Calculated properties

[HSE] InGaZnO4 (IGZO) in P2/m, Mn_Ga, cation-ordered cell, minimum-energy defect configuration for every charge state (remark: the supercell may bias an open shell's anisotropy; not checked against measurements): thermodynamic transition level ε(+1/0) relative to the valence band maximum at a hydrostatic volumetric strain of -1.5% = 1.063 eV, thermodynamic transition level ε(+1/0) relative to the valence band maximum at a hydrostatic volumetric strain of +1.5% = 1.068 eV, Fermi level above E_V at which the stable charge state changes between +1 and 0, with -2% biaxial strain in the (001) plane = 1.301 eV, Fermi level above E_V at which the stable charge state changes between +1 and 0, with +2% biaxial strain in the (001) plane = 0.877 eV, (+1/0) charge transition level above the VBM at -1% strain under uniaxial stress along [100] = 1.116 eV, (+1/0) charge transition level above the VBM at +1% strain under uniaxial stress along [100] = 1.018 eV
[HSE] diamond cubic silicon in Fd-3m, nearest-neighbor Ni_i–B_Si pair, ground-state structure at each charge state q: thermodynamic transition level ε(0/-1) relative to the valence band maximum at a hydrostatic volumetric strain of -1.5% = 0.519 eV, thermodynamic transition level ε(0/-1) relative to the valence band maximum at a hydrostatic volumetric strain of +1.5% = 0.568 eV, (0/-1) transition level above the valence band maximum under -2% biaxial (001) in-plane strain, for the lowest-energy orientation = 0.447 eV, CTL (0/-1) from the valence band edge at -1% strain, [110] uniaxial loading, most favourable orientation = 0.470 eV, CTL (0/-1) from the valence band edge at +1% strain, [110] uniaxial loading, most favourable orientation = 0.531 eV